According to EAM (force field), FeCoPtNi in Pmmm (-0.75% biaxial strain in the (001) plane) has an energy relative to the unstrained cell of 0.580 meV/atom and a mean in-plane stress, positive in tension of -1.051 GPa. At the SevenNet-l3i5 (machine-learned potential) level, SnSi7 in Pmm2 (on the lattice of GeSi7) shows a bulk modulus of 96 GPa. According to optB86b-vdW, As1 Bi1 Ga2 in P-4m2, No. 115 (P = 0.5 GPa) has a computed band gap of 0.00 eV. At the PBE level, YLiSi (yttrium lithium silicide) in P-62m, No. 189 shows a formation energy of -0.64 eV/atom.